compound & symmetry & case & theory & remark & result \\
\hline
single Si vacancy in the near-interface region of Si$_4$O$_5$N$_2$ on (001)-oriented Si & - & at a depth of 1.0 Å in the Si from interface 1 & HSE06 hybrid DFT & one site in one model; this method missed its lab check & (+1/0) charge transition level above the Si VBM 0.40 eV \\
AlH(CH$_3$)$_2$* → Al(CH$_3$)$_2$* + H* on Al/Sc-terminated Al$_3$Sc(111) with 2.5 Me-amd per nm² & - & 2.03 nm² cell, Me-amd: N,N'-dimethylacetamidinate & RPBE//rev-vdW-DF2 & this method puts whole depositions too far uphill & ΔE$_{rxn}$ (species adsorbed separately) -0.26 eV \\
non-crystalline In-Ga oxide of metal composition In:Ga = 1:5 & - & O atom (bonded to 3 Ga; to 1 In and 3 Ga without the defect; 3.93 Å from the defect) at an O vacancy (charge +2; the missing O was bonded to 1 In and 2 Ga; nearest metals Ga at 2.5 Å, In at 2.7 Å, In at 3.4 Å, Ga at 3.6 Å and Ga at 3.7 Å) & HSE06 on r²SCAN geometries & such values missed their lab check; a learned potential made the glass; includes a lasting rearrangement of the glass & C_Q (e²qQ/h) of ¹⁷O 5.54 MHz \\
gas-phase reaction of Al(CH$_3$CH(CH$_3$)O)(CH$_3$)$_2$ with CH$_3$OH to form Al(CH$_3$O)(CH$_3$)$_2$ and CH$_3$CH(CH$_3$)OH & - & - & ωB97X-D3(BJ) & - & r_Al–O (new bond in product 1) 1.70 Å; Al-O Mayer BO (bond formed, product 1) 1.14; partial atomic charge (Hirshfeld) on Al in product 1 0.62 e; H-O bond length in the second product (bond formed by the reaction) 0.96 Å; H-O Mayer BO (bond formed, product 2) 0.98 \\
the gas-phase abstraction TaCl5 + GeH3 → TaCl4 + GeH3Cl & - & - & transition-state theory with Eckart tunneling on r²SCAN-D4//ωB97X-D3(BJ) & not checked against measurements; overstated, as the saddle lies below the reactants; strong spin-orbit coupling is left out & common logarithm of the high-pressure limiting rate coefficient in cm³ molecule⁻¹ s⁻¹ at 100 °C -10.8; common logarithm of the high-pressure limiting rate coefficient in cm³ molecule⁻¹ s⁻¹ at 200 °C -11.4; common logarithm of the high-pressure limiting rate coefficient in cm³ molecule⁻¹ s⁻¹ at 300 °C -11.8; common logarithm of the high-pressure limiting rate coefficient in cm³ molecule⁻¹ s⁻¹ at 400 °C -12.0 \\
bare anatase TiO2(101) & - & Cl atom (bonded to H, and to Ti of the surface; donating an H bond to O) of intact adsorbed HCl, coverage 0.86 per nm² & r²SCAN ΔSCF on r²SCAN+rVV10 geometries & its lab check passed, but had no case like this & Cl 2p3/2 binding energy (referenced to the vacuum level of the adsorbate-free surface, calibrated to one measured line) 205.62 eV \\
Mg at the Σ7 symmetric tilt GB with (321) boundary plane and [-111] rotation axis in fcc Ir & - & replacing Ir at the most compressed boundary site, coverage of one solute atom per 0.83 nm² & r2SCAN meta-GGA & this method missed its lab check & segregation energy relative to a substitutional site in bulk Ir (negative = favorable segregation) 0.25 eV \\
cubic Y$_2$O$_3$ & - & Ti$_\text{Y}$ defect, 6-fold O-coordinated Y site, mean distance 2.28 Å, total magnetic moment 1 μB for q = 0 and 2 μB for q = -1 & HISS & a lower electronic state was found; the host also self-traps holes; such values missed their lab check & E$_{em}$^vert (h⁺ capture, initial q = -1) 4.33 eV \\
GaAlSb$_2$ & P-4m2, tetragonal & Co$_\text{i}$ defect, chemically ordered alloy & HSE06 hybrid DFT & a lower state may be missing; a further charge may be stable; this method missed its lab check & upper limit of the stable charge-state range 1 e; lower end of the stable charge-state range 0.00 e \\
surface decomposition of AlHI* to AlH* + I* on the Al termination of Ni$_2$Al$_3$(10-11) & - & - & harmonic transition-state theory on RPBE//rev-vdW-DF2 & the saddle has no imaginary mode on a rigid slab & log10(k$_f$/s⁻¹) at 200 °C 7.4; log10(k$_f$/s⁻¹) at 300 °C 8.3; log10(k$_f$/s⁻¹) at 400 °C 8.9; log10 k$_b$ (s⁻¹ per site, unit coverages) at 300 °C 5.2 \\
C on Si's site with added F near the interface of nitrided SiO2 on the polar faces of 4H-SiC & - & Si-face 4H-SiC(0001)/nitrided SiO$_2$ interface 1, 3.2 Å on the 4H-SiC side & HSE06 hybrid DFT & one site in one model; shallow levels aren't counted; the passivant doesn't stay bonded at the defect & stable charge state q at E$_F$ = E$_V$ (4H-SiC) 1 e; stable charge state at the CBM of 4H-SiC -1 e \\
TiSi$_2$ & Fddd, orthorhombic & iodine diffusing interstitially, stable configuration: substitutional I plus the Si it ejects, parallel to [001], the direction of highest diffusivity, shortest cell edge a, longest c, in 1 bar HI and an equal pressure of H$_2$, treated as a dilute solid solution with no compound phases forming & r²SCAN+rVV10 + harmonic transition-state theory on rescaled r²SCAN geometries and vibrations & not checked against measurements; the small cell strains the interstitial, raising its energy; the small cell strains the saddle, raising its energy; one saddle of the network is mostly a move of host atoms, with an assumed prefactor; one hop wasn't confirmed by a DFT saddle, so a barrier may be higher & log₁₀[Φ/(atoms m⁻¹ s⁻¹)] at 100 °C -87.8; log₁₀[Φ/(atoms m⁻¹ s⁻¹)] at 400 °C -41.1; log₁₀[Φ/(atoms m⁻¹ s⁻¹)] at 800 °C -19.4 \\